DFT results

Task: estimate the ωB97M-V/SMD//B3LYP-D4 with 12 explicit outer waters result for the reaction [Mn(HSO₄)(H₂O)₅]⁺(aq) ⇌ [Mn(SO₄)(H₂O)₅](aq) + H⁺(aq) (ligand, in any protonation state: sulfate) (remark: this method missed its lab check; the method's mean absolute error on like measurements is 1.6 log units).
Answer: acid dissociation constant (pKa) at 25 °C 0.0 and standard reaction free energy ΔG° at 25 °C 0.1 kJ/mol

Task: estimate the ωB97M-V/C-PCM//B3LYP-D4 result for aqueous-phase scission of the tin–oxygen bond in Sn(OH)₃-OSn(OH)₃ (a molecular model for SnO₂) by H₃PO₄ (no explicit water beyond the model, etchant concentration 1 mol·L⁻¹, initial binding of the new group at the metal) (remark: this method missed its lab check; includes the metal's uptake of water; the metal may hold too few waters; forms with a further bridge, which can be much lower, were left out).
Answer: free energy of intermediate 3 with respect to the isolated reactants at 25 °C (bond not yet cleaved, metal bearing a new group other than water) -20.1 kJ/mol and G(product complex) − G(separated reactants) at 25 °C 16.2 kJ/mol